DFT results

With r²SCAN, we obtain for a single C atom inserted into amorphous Ta2N (one supercell, lowest-energy site, neighbors Ta 2.15, Ta 2.16, Ta 2.18, Ta 2.22, Ta 2.25, Ta 2.30 Å) (remark: a most stable site has a host atom moved to another place, and a lower one may have been missed; a learned potential made the glass) a carbon vibrational wavenumber in the fixed host (lowest of three modes) of 515 1/cm, a ν_2 of C (fixed host, ν_1 ≤ ν_2 ≤ ν_3) of 648 1/cm and a vibrational frequency ν_max of C (highest of 3 modes, fixed host) of 697 1/cm.